Crystal; Space group; Functional; Mean distance d_avg of the 6 nearest atoms from the Ru site [Å]
Ta2RuCN2; Pm; r²SCAN; 2.219